{"compound": "Sr2Cu2CoO2S2", "space_group": "I4/mmm", "method": "r2SCAN meta-GGA", "crystal elongation from the Wulff construction": 1, "flatness of the crystal's equilibrium form": 1.18, "dominant facet family's share of the equilibrium crystal shape (ECS) area [%]": 45, "mean specific surface energy of the Wulff polyhedron [J/m^2]": 0.78, "ΔEf (5 nm particle) [eV atom⁻¹]": -1.467, "Wadell sphericity of the Wulff polyhedron": 0.95}
{"compound": "Ba3GeO", "space_group": "Imma", "method": "r²SCAN+rVV10", "crystal elongation from the Wulff construction": 1.07, "flatness of the crystal's equilibrium form": 1.05, "mean specific surface energy of the Wulff polyhedron [J/m^2]": 0.61, "ΔEf (5 nm particle) [eV atom⁻¹]": -1.408, "Wadell sphericity of the Wulff polyhedron": 0.92}
{"compound": "NbTe4", "space_group": "P4/mcc", "method": "r²SCAN+rVV10", "crystal elongation from the Wulff construction": 1.57, "flatness of the crystal's equilibrium form": 1, "dominant facet family's share of the equilibrium crystal shape (ECS) area [%]": 36, "mean specific surface energy of the Wulff polyhedron [J/m^2]": 0.33, "ΔEf (5 nm particle) [eV atom⁻¹]": -0.288, "Wadell sphericity of the Wulff polyhedron": 0.93}
{"compound": "RbNi12CuZn9Sb2", "space_group": "Pmm2", "method": "r2SCAN meta-GGA", "crystal elongation from the Wulff construction": 1.02, "flatness of the crystal's equilibrium form": 4.31, "dominant facet family's share of the equilibrium crystal shape (ECS) area [%]": 68, "mean specific surface energy of the Wulff polyhedron [J/m^2]": 0.65, "ΔEf (5 nm particle) [eV atom⁻¹]": -0.102, "Wadell sphericity of the Wulff polyhedron": 0.66}
{"compound": "ordered HgTe0.75S0.25", "space_group": "P-4m2", "method": "r²SCAN+rVV10", "remark": "with most of the surface rearranged", "crystal elongation from the Wulff construction": 1.15, "flatness of the crystal's equilibrium form": 1, "dominant facet family's share of the equilibrium crystal shape (ECS) area [%]": 56, "mean specific surface energy of the Wulff polyhedron [J/m^2]": 0.22, "ΔEf (5 nm particle) [eV atom⁻¹]": -0.089}
{"compound": "NaCl-type barium oxide", "method": "r2SCAN meta-GGA", "crystal elongation from the Wulff construction": 1, "flatness of the crystal's equilibrium form": 1, "dominant facet family's share of the equilibrium crystal shape (ECS) area [%]": 100, "mean specific surface energy of the Wulff polyhedron [J/m^2]": 0.39, "ΔEf (5 nm particle) [eV atom⁻¹]": -2.681, "Wadell sphericity of the Wulff polyhedron": 0.81}
{"compound": "CuAu-ordered InGaP2", "space_group": "P-4m2", "method": "r²SCAN+rVV10", "crystal elongation from the Wulff construction": 1.01, "flatness of the crystal's equilibrium form": 1, "dominant facet family's share of the equilibrium crystal shape (ECS) area [%]": 63, "mean specific surface energy of the Wulff polyhedron [J/m^2]": 0.93, "ΔEf (5 nm particle) [eV atom⁻¹]": -0.236, "Wadell sphericity of the Wulff polyhedron": 0.93}
{"compound": "monoclinic zirconia", "method": "r2SCAN meta-GGA", "crystal elongation from the Wulff construction": 1.05, "flatness of the crystal's equilibrium form": 1.12, "dominant facet family's share of the equilibrium crystal shape (ECS) area [%]": 47, "mean specific surface energy of the Wulff polyhedron [J/m^2]": 1.29, "ΔEf (5 nm particle) [eV atom⁻¹]": -3.614, "Wadell sphericity of the Wulff polyhedron": 0.89, "experiment": "mean surface energy 3.4 J/m² (monoclinic, surface enthalpy, anhydrous surface, averaged over facets, calorimetry on nanoparticles)"}
{"compound": "BaRh8Ga6Bi2", "space_group": "P4/nmm", "method": "r2SCAN meta-GGA", "crystal elongation from the Wulff construction": 1, "flatness of the crystal's equilibrium form": 2.55, "dominant facet family's share of the equilibrium crystal shape (ECS) area [%]": 51, "mean specific surface energy of the Wulff polyhedron [J/m^2]": 0.76, "ΔEf (5 nm particle) [eV atom⁻¹]": -0.538}
{"compound": "EuGe2-type strontium digermanide", "method": "r²SCAN+rVV10", "crystal elongation from the Wulff construction": 1.13, "flatness of the crystal's equilibrium form": 1, "dominant facet family's share of the equilibrium crystal shape (ECS) area [%]": 34, "mean specific surface energy of the Wulff polyhedron [J/m^2]": 0.77, "ΔEf (5 nm particle) [eV atom⁻¹]": -0.441, "Wadell sphericity of the Wulff polyhedron": 0.94}
{"compound": "In19As14Te7", "space_group": "P31m", "method": "r²SCAN+rVV10", "crystal elongation from the Wulff construction": 1, "flatness of the crystal's equilibrium form": 1.02, "dominant facet family's share of the equilibrium crystal shape (ECS) area [%]": 41, "mean specific surface energy of the Wulff polyhedron [J/m^2]": 0.60, "ΔEf (5 nm particle) [eV atom⁻¹]": -0.209, "Wadell sphericity of the Wulff polyhedron": 0.93}
{"compound": "RbSc4Zr3N8", "space_group": "P63/mmc", "method": "r2SCAN meta-GGA", "crystal elongation from the Wulff construction": 1, "dominant facet family's share of the equilibrium crystal shape (ECS) area [%]": 74, "mean specific surface energy of the Wulff polyhedron [J/m^2]": 0.98}
{"compound": "Hf5Al3C", "space_group": "P63/mcm", "method": "r2SCAN meta-GGA", "crystal elongation from the Wulff construction": 1.07, "flatness of the crystal's equilibrium form": 1, "dominant facet family's share of the equilibrium crystal shape (ECS) area [%]": 32, "mean specific surface energy of the Wulff polyhedron [J/m^2]": 2.00, "ΔEf (5 nm particle) [eV atom⁻¹]": -0.246, "Wadell sphericity of the Wulff polyhedron": 0.97}
{"compound": "MgGa2SiN4", "space_group": "I-42m", "method": "r2SCAN meta-GGA", "crystal elongation from the Wulff construction": 1, "flatness of the crystal's equilibrium form": 1.01, "dominant facet family's share of the equilibrium crystal shape (ECS) area [%]": 62, "mean specific surface energy of the Wulff polyhedron [J/m^2]": 2.18, "ΔEf (5 nm particle) [eV atom⁻¹]": -0.777, "Wadell sphericity of the Wulff polyhedron": 0.91}
{"compound": "Sr8Fe8O23", "space_group": "I4/mmm", "method": "r2SCAN meta-GGA", "crystal elongation from the Wulff construction": 1, "flatness of the crystal's equilibrium form": 1.01, "dominant facet family's share of the equilibrium crystal shape (ECS) area [%]": 27, "mean specific surface energy of the Wulff polyhedron [J/m^2]": 1.18, "ΔEf (5 nm particle) [eV atom⁻¹]": -2.205, "Wadell sphericity of the Wulff polyhedron": 0.96}
{"compound": "ordered Mg0.25Cd0.75S", "space_group": "P-43m", "method": "r²SCAN+rVV10", "crystal elongation from the Wulff construction": 1, "flatness of the crystal's equilibrium form": 1, "dominant facet family's share of the equilibrium crystal shape (ECS) area [%]": 94, "mean specific surface energy of the Wulff polyhedron [J/m^2]": 0.65, "ΔEf (5 nm particle) [eV atom⁻¹]": -0.876, "Wadell sphericity of the Wulff polyhedron": 0.92}
{"compound": "Sc2ZrNi4Si4", "space_group": "Immm", "method": "r2SCAN meta-GGA", "crystal elongation from the Wulff construction": 1.06, "flatness of the crystal's equilibrium form": 1.04, "dominant facet family's share of the equilibrium crystal shape (ECS) area [%]": 47, "mean specific surface energy of the Wulff polyhedron [J/m^2]": 1.90, "ΔEf (5 nm particle) [eV atom⁻¹]": -0.669, "Wadell sphericity of the Wulff polyhedron": 0.94}
{"compound": "fcc gold", "method": "r²SCAN+rVV10", "crystal elongation from the Wulff construction": 1, "flatness of the crystal's equilibrium form": 1, "dominant facet family's share of the equilibrium crystal shape (ECS) area [%]": 44, "mean specific surface energy of the Wulff polyhedron [J/m^2]": 1.30, "ΔEf (5 nm particle) [eV atom⁻¹]": 0.176, "Wadell sphericity of the Wulff polyhedron": 0.96, "experiment": "mean surface energy 1.4 J/m² (fcc, solid surface tension)"}
{"compound": "TiAl2Ge", "space_group": "Pmma", "method": "r2SCAN meta-GGA", "crystal elongation from the Wulff construction": 1.04, "flatness of the crystal's equilibrium form": 1.02, "mean specific surface energy of the Wulff polyhedron [J/m^2]": 1.01, "ΔEf (5 nm particle) [eV atom⁻¹]": -0.133, "Wadell sphericity of the Wulff polyhedron": 0.91}
{"compound": "Ni15O16", "space_group": "R-3m", "method": "r2SCAN meta-GGA", "crystal elongation from the Wulff construction": 1, "flatness of the crystal's equilibrium form": 1, "mean specific surface energy of the Wulff polyhedron [J/m^2]": 1.02, "ΔEf (5 nm particle) [eV atom⁻¹]": -1.046}
{"compound": "Rb2NaLiCa4I12", "space_group": "P21/c", "method": "r²SCAN+rVV10", "crystal elongation from the Wulff construction": 1.22, "flatness of the crystal's equilibrium form": 1.09, "dominant facet family's share of the equilibrium crystal shape (ECS) area [%]": 20, "mean specific surface energy of the Wulff polyhedron [J/m^2]": 0.27, "ΔEf (5 nm particle) [eV atom⁻¹]": -1.648, "Wadell sphericity of the Wulff polyhedron": 0.93}
{"compound": "Cu2HgGeTe2S2", "space_group": "Fmm2", "method": "r²SCAN+rVV10", "crystal elongation from the Wulff construction": 1.04, "flatness of the crystal's equilibrium form": 1.02, "dominant facet family's share of the equilibrium crystal shape (ECS) area [%]": 33, "mean specific surface energy of the Wulff polyhedron [J/m^2]": 0.45, "ΔEf (5 nm particle) [eV atom⁻¹]": -0.123, "Wadell sphericity of the Wulff polyhedron": 0.96}
{"compound": "Cs3Nb9Sb7", "space_group": "C2/m", "method": "r²SCAN+rVV10", "remark": "with most of the surface rearranged", "crystal elongation from the Wulff construction": 1.12, "flatness of the crystal's equilibrium form": 6.84, "dominant facet family's share of the equilibrium crystal shape (ECS) area [%]": 79, "mean specific surface energy of the Wulff polyhedron [J/m^2]": 0.30, "ΔEf (5 nm particle) [eV atom⁻¹]": -0.254, "Wadell sphericity of the Wulff polyhedron": 0.52}
{"compound": "Hf4Ta2TlB8Bi", "space_group": "C2/c", "method": "r2SCAN meta-GGA", "crystal elongation from the Wulff construction": 1.18, "flatness of the crystal's equilibrium form": 15.49, "dominant facet family's share of the equilibrium crystal shape (ECS) area [%]": 89, "mean specific surface energy of the Wulff polyhedron [J/m^2]": 0.33, "Wadell sphericity of the Wulff polyhedron": 0.33}